Simulation summary

PBEsol gives a N atom occupying an O lattice site in rocksalt magnesia (neutral, 1 unpaired electron) (remark: sensitive to a small gap between the defect's levels) a N–Mg bond-stretching stiffness for each of the 4 Mg atoms closest to N of 3.2 eV/Å² and a bond-stretching force constant k between N and its 5th through 6th closest Mg atoms of 2.7 eV/Å².